Computed values

At the RPBE level, pseudomorphic osmium on gold (110) (remark: the same calculation in r2SCAN+rVV10 missed its lab check on wetting; includes a change of the substrate itself) shows an energy per atom to add monolayer 1 from the unstrained bulk metal (negative if it wets) of 3.06 eV, an energy per atom to add monolayer 2 from the unstrained bulk metal of 0.16 eV, a change in surface energy from the first monolayer, against the bulk metal of 3.93 J/m², a binding energy per atom of the first monolayer against free atoms (positive if bound) of 4.54 eV and an energy per atom to bury the first monolayer under the substrate's top layer of -0.56 eV. At the HSE06 hybrid DFT level, O at an interstitial site in a-InGaZnO4 (at a site where it rests at charge 0 as a peroxide ion, with O bonded to Ga at 1.96 Å, Zn at 2.07 Å, In at 2.38 Å, and O bonded to Ga at 2.05 Å, Ga at 2.12 Å, In at 2.38 Å, Fermi level at the conduction band minimum, against ½O2) (remark: a learned potential made the glass; not checked against measurements, and a related check on crystals missed; one site in one model; includes a lasting rearrangement of the glass) shows a formation energy (charge -2) of -1.41 eV. At the ωB97X-D3(BJ) level, gaseous AlH(NCO)⁺ (singlet, cation of: hydrido(isocyanato)aluminium) shows a zero-point energy of 0.565 eV, a lowest harmonic wavenumber of 102 cm-1 and a highest harmonic wavenumber of 2415 cm-1. According to r²SCAN + Boltzmann transport with a constant mean free path, π-phase Al9FeMg3Si5 (geometry optimized at the r²SCAN level) (remark: this method missed its lab check) has an apparent carrier density from the size of the mean Hall coefficient at 295 K of 2.72 ×10²² cm⁻³ and a Hall mobility at 295 K per nm of mean free path of 0.770 cm²/(V s). At the transition-state theory on rev-vdW-DF2//r²SCAN+rVV10 level, the reaction C6H11O* + H2 → C6H12O + H* at a full inhibitor layer of 3-hexyne (bound by hexyne + H* → C6H11*; 2.8 per nm²) on Cu2O(100) surface bearing 5.6 bridging OH groups per nm², representing the native oxide of copper (1.43 nm² surface unit cell, gas-phase pressure of 10 Pa) (remark: r2SCAN+rVV10 missed its lab check on layers' densities and losses; an unconfirmed saddle; with estimated vibrations) shows a log10 of the net rate per site in s⁻¹, ignoring competing reactions (150 °C) of -7.9, a log10 of the net rate per site in s⁻¹, ignoring competing reactions (250 °C) of -5.6, a log10 of the net rate per site in s⁻¹, ignoring competing reactions (350 °C) of -4.2 and a log10 of the net rate per site in s⁻¹, ignoring competing reactions (450 °C) of -3.2. At the ωB97X-D3(BJ) level, gaseous AlH(NCO)⁻ (singlet, anion of: hydrido(isocyanato)aluminium) shows a Hirshfeld charge on the Al atom of -0.18 e, a Hirshfeld charge on the H atom of -0.27 e and a Hirshfeld charge on the isocyanato ligand of -0.56 e. At the harmonic transition-state theory on r²SCAN+rVV10//rev-vdW-DF2 level, SiFI(ads) → SiF(ads) + I(ads) on Si-terminated tetragonal MoSi2(112) (remark: the same calculation in rev-vdW-DF2 missed its lab check on barriers) shows a log10 of the forward rate constant in s⁻¹ (200 °C) of 11.3, a log10 of the forward rate constant in s⁻¹ (300 °C) of 11.5 and a log10 of the forward rate constant in s⁻¹ (400 °C) of 11.6. At the PBE0-D3(BJ)/SMD//B3LYP-D4 with no outer waters level, the aqueous conversion of [FeF2(OH)(H2O)3] (distorted octahedral, sextet) to [FeF2(OH)(H2O)2] (trigonal bipyramidal, sextet) (balanced by liquid water) (remark: not checked against measurements) shows a standard Gibbs energy change at 25 °C of -4.8 kJ/mol. According to rev-vdW-DF2//r²SCAN+rVV10, the reaction HfCl4 → HfCl3* + Cl* at a full inhibitor layer of diethyl sulfide (bound by Et2S → C2H5S* + C2H5*; 2.5 per nm²) on bare Ru(0001) slab (1.57 nm² of surface per supercell) (remark: not checked against measurements; the inhibitors move aside, over an unknown barrier) has a transition-state energy (relative to the separated reactants) of -0.63 eV, an activation barrier (from the adsorbed state) of 0.76 eV, a shift of the transition-state energy by the inhibitor (inhibited less uninhibited surface, each at its best site) of 1.69 eV and a reaction energy (from the separated reactants to the adsorbed products) of -0.69 eV. According to harmonic transition-state theory on RPBE//rev-vdW-DF2, the reaction Al(CH3)* + H* → Al* + CH4* on Al-terminated θ-CuAl2(001) (remark: a lower minimum lies just before the saddle) has a log10 of the forward rate constant in s⁻¹ (200 °C, per site at unit coverages) of -3.1, a log10 of the forward rate constant in s⁻¹ (300 °C, per site at unit coverages) of -0.4 and a log10 of the forward rate constant in s⁻¹ (400 °C, per site at unit coverages) of 1.4. According to r2SCAN meta-GGA, interstitial H next to interstitial O in α-Al2O3 (R-3c) (in its lowest form at each charge) (remark: not checked against measurements) has a transition level above valence band (+1/-1) of 2.69 eV, a pressure coefficient of the transition level's height above the valence band (+1/-1) of 5 meV/GPa and a pressure coefficient of the transition level's depth below the conduction band (+1/-1) of 45 meV/GPa. According to r²SCAN+rVV10, the removal of one surface atom as Al(g) on bare Al(110) following oxygen adsorption, 6.7 × 10¹⁴ cm⁻² O added (periodic surface cell, 0.90 nm² in area) (remark: not checked against measurements; a rebuilt layer, which a real surface needn't reach; an upper bound) has a removal energy (at the easiest site found, with any ligands taken from the surface) of 4.61 eV. At the CCSD(T)//ωB97X-D3(BJ) level, gaseous Al(MeCp)Me (name: methyl(methylcyclopentadienyl)aluminium) (remark: not checked against measurements) shows a vertical ionization energy of 5.99 eV, an adiabatic ionization energy of 4.96 eV, a vertical electron affinity of 0.39 eV, an adiabatic electron affinity (the anion is rearranged) of 1.12 eV and an anion vertical detachment energy (the anion is rearranged) of 2.04 eV. At the ωB97M-V//r²SCAN+rVV10 level, the etch step (*O)2(*S)SiF + HF(g) + HF(g) → (*O)(*S)SiF2 + *OH + HF(g) (HF breaking the Si-O back bond, with a second HF as the proton's relay; S in place of one of the site's O neighbours) on SiO2(101) (α-cristobalite) with a surface hydroxyl density of 4.9 nm⁻² in the form of single silanols (periodic surface cell, 1.63 nm² in area) (remark: r2SCAN+rVV10 missed its lab check on barriers; a higher saddle may lie on the way) shows an activation barrier (from the adsorbed state) of 1.73 eV, a transition-state energy (relative to the separated reactants) of 0.54 eV and a reverse barrier (from the adsorbed products) of 0.96 eV. According to TASK on r²SCAN geometries, In-substituted ZnO (P63mc, Zn-site dopant fraction 6.25%, dopant concentration 2.6×10²¹ cm⁻³) (periodic dopants in the neutral charge state, lattice vectors of the r2SCAN-relaxed undoped host, spin-orbit effects omitted) (remark: not checked against measurements) has a band velocity relative to the undoped band's (corrected for the array's band folding, at the Fermi surface) of 0.96, a spectral weight kept by the unfolded band (at the Fermi surface) of 85 %, a share of the band on In (at the Fermi surface) of 15 % and a share of the band on the replaced atom before doping (at the Fermi surface) of 2.7 %. At the ωB97M-V//r²SCAN+rVV10 with a CCSD(T) cluster correction level, the reaction Si2H6(g) + H* → SiH3* + SiH4(g) (exchange with a surface group; the molecule's Si atom gives one of its own H atoms to the leaving group, and takes the surface's) at a surface Si atom on H-covered Si(001)-2×1, strained by −3.0% in its plane (2.22 nm² cell) (remark: not checked against measurements) shows an activation barrier (from the adsorbed state) of 1.98 eV, a transition-state energy (relative to the separated reactants) of 1.56 eV, a reverse barrier (from the adsorbed products) of 2.08 eV and an overall barrier (largest rise from any state to a later one, desorption included) of 1.98 eV. At the LAK on r²SCAN geometries level, a Zn atom (bonded to 4 O; 2.96 Å from the defect) at an O vacancy holding one H (charge +1; as H on metal; the missing O was bonded to 1 In and 2 Zn; nearest metals Zn at 1.9 Å, In at 2.1 Å, Zn at 2.4 Å, Zn at 3.0 Å and Zn at 3.0 Å) in amorphous In-Ga-Zn oxide (In:Ga:Zn = 1:3:6) (remark: such values missed their lab check; a learned potential made the glass) shows a quadrupole coupling C_Q of ⁶⁷Zn of -19.5 MHz. At the B3LYP-D4/C-PCM with 12 explicit outer waters level, the aqueous species Fe(NH3)3(OH)(H2O)2²⁺ (octahedral, spin multiplicity 6) shows a mean bond length from Fe to ammonia of 2.157 Å, a mean bond length from Fe to hydroxide of 1.908 Å, a mean bond length from Fe to water of 2.115 Å, a number of hydrogen bonds donated to the outer waters of 9 and a number of hydrogen bonds accepted from the outer waters of 3. At the r²SCAN+rVV10 level, the etch step *RhCl2 + *Cl → RhCl3(g) (the Rh is an adatom, and takes Cl from the terrace) on Rh(111) at a terrace loading of 1.0 Cl/nm² (periodic surface cell, 0.99 nm² in area) (remark: r2SCAN+rVV10's magnetism here may be an artefact) shows a zero-point correction to the activation barrier of -0.01 eV. According to r2SCAN meta-GGA, a Zn atom (bonded to 4 O; 3.58 Å from the defect) at interstitial H (charge +1; as a hydroxyl; nearest metals Zn at 2.3 Å, Zn at 2.4 Å, In at 2.6 Å, In at 2.6 Å and In at 2.8 Å) in a-In–Ga–Zn–O with cation ratio In:Ga:Zn = 3:1:2 (remark: such values missed their lab check; a learned potential made the glass) has a quadrupole coupling C_Q of ⁶⁷Zn of -14.4 MHz and a field-gradient asymmetry η of 0.48. According to transition-state theory on ωB97M-V//r²SCAN+rVV10, bis(ethylcyclopentadienyl)ruthenium adsorbed on a full inhibitor layer of butylamine (bound by BuNH2 → C4H11N*; 1.7 per nm²), less one molecule per cell, on amorphous Si3N4 with surface densities of 4.3 NH2 and 4.3 NH per nm² (1.16 nm² surface unit cell, gas-phase pressure of 10 Pa) (remark: not checked against measurements; one patch of a glass that a learned potential made; the slab has a lower form; with estimated vibrations) has a log10 of the equilibrium fractional coverage by the intact molecule, ignoring reactions (250 °C) of -3.7. At the r²SCAN+rVV10 level, perovskite BaTiO3 with 1 Ge for Ti in 8 formula units (stress-free, space group R3m, pseudocubic axes a ≤ b ≤ c) (remark: not checked against measurements) shows a lattice constant a of 3.988 Å, a lattice constant b of 3.988 Å, a lattice constant c of 3.988 Å, a volume per formula unit of 63.42 Å³, a mean bond angle at the anions that join octahedra of 174.2 degrees and a largest deviation of a cell angle from 90° of 0.1 degrees. According to r2SCAN meta-GGA, Fd-3m Ge_(1−x)As_x with x = 1.56% (6.8×10²⁰ substitutional As atoms per cm³) (neutral impurities periodically arranged on sites of -43m symmetry, cell dimensions from r2SCAN for the undoped crystal) (remark: not checked against measurements) has a mean nearest-neighbor distance of As of 2.505 Å, a displacement of As from the lattice site of 0.00 Å and a mean nearest-neighbor distance of the replaced atom in the undoped host of 2.458 Å. According to ωB97X-D3(BJ), gaseous Zr(OiPr)4⁺ (doublet, cation of: tetraisopropoxozirconium) has a zero-point energy of 10.695 eV. According to r²SCAN+rVV10//rev-vdW-DF2, rhombohedral O3V2 (remark: open d shells are described poorly without a U; a lower electronic state may exist; only collinear orders in a small cell were searched) has a net magnetic moment per formula unit of 0.00 μB and a largest atomic moment of 1.59 μB. When O3V2 (R-3c) is measured, the ordered moment is 1.2 μB (for V). At the ωB97X-D3(BJ) level, the gas-phase reaction MoOF4 + SiH3OH → MoO(OSiH3)F3 + HF (second reactant: a molecular model of a lone silanol, in its smallest model; surface modeled: silica) shows an activation entropy at 298 K and 1 bar (from separated reactants, singlet path) of -157.1 J/(mol K) and a zero-point contribution to the activation enthalpy (from separated reactants, singlet path) of -3.4 kJ/mol. At the r²SCAN+rVV10 level, the reaction B-O + NH3 → B-NH2 + H-O of one molecule with one B-O bond in borophosphosilicate glass (BPSG) with 3 B and 2 P atoms per 14 Si atoms (Si28B6P4O75 cell) (for one 1.35 Å bond taken as typical, with O (linking 1 B and 1 Si at 149°) displaced from the attacked B (3-fold coordinated by O)) (remark: barely checked against measurements; the glass is a bond-switching model; other bonds change too; probably about 0.2 eV too low, to judge by coupled cluster on molecules; includes the molecule's move from another atom, where it may react more easily) shows an activation barrier (from the molecule's lowest state beside the bond) of 1.76 eV. According to PBEsol on HSE06 geometries, Cu on Ga's site in β-Ga2O3 (C2/m) (charge -1, spin 1/2, on the Ga site with 6 O at a mean 2.00 Å, about C1 symmetry, nucleus: O with 3 Ga at 1.84 to 2.02 Å and 1 Cu at 2.21 Å, 2.21 Å from the atom with the most spin) has an isotropic ¹⁷O hyperfine coupling a of -11.2 MHz, an axial ¹⁷O hyperfine coupling b (A∥ = a + 2b) of -5.92 MHz and a net spin on the atom (in its Voronoi cell) of 0.032 electrons. According to detailed balance with unit sticking on optB88-vdW//rev-vdW-DF2, Al(N(CH3)2)2(acac) on Al/Ni-terminated NiAl(110) (acac: acetylacetonate) (remark: the same calculation in rev-vdW-DF2 missed its lab check on binding energies) has a log10 of the desorption rate constant in s⁻¹ (200 °C) of -2.3, a log10 of the desorption rate constant in s⁻¹ (300 °C) of 1.6 and a log10 of the desorption rate constant in s⁻¹ (400 °C) of 4.4. According to ωB97M-V//ωB97X-D3(BJ), the ionizing collision of an electron with a free IrI3 molecule producing IrI2 + I⁺ + 2e (remark: not checked against measurements; includes a large, rough spin-orbit shift; a ground state's spin is unsure) has a thermochemical threshold energy at 0 K of 11.52 eV. According to PBE0-D3(BJ)/SMD//B3LYP-D4, the SiH2(OH)-Si(GeH3)3/OH⁻ etch reaction (SiGe cluster model, Si-Si bond breaking, aqueous) (3 additional explicit water molecules, 1 M etchant, associative mechanism) (remark: this method missed its lab check) has a Gibbs energy barrier at 25 °C (largest rise from the reactants or any minimum reached first) of 58.4 kJ/mol and a log10 of the Eyring rate per bond in s⁻¹ (25 °C, 1 mol/L of etchant) of 2.6. According to RPBE//rev-vdW-DF2, the (10-11) surface of Pd2Si (P-62m) (outer planes as cut: Pd/Pd/Pd/Pd at depths of 0.0/0.5/0.8/1.1 Å) (remark: not checked against measurements) has a work function of 4.28 eV. In the lab, Pd2Si (P-62m) shows a work function of 5.1 eV.